Calculated properties

PaPuSe4 in P4/mmm by r2SCAN+rVV10 -> resistivity times mean free path along worst axis 405 ×10⁻¹⁶ Ω m², spin polarisation of current 100 %